KNaO (Cmmm) was studied in LDA (remark: doubtful: it includes the strain energy of another functional's geometry), where its energy of mixing from K2O and Na2O in the P42/mnm structure equals 11.51 meV/atom.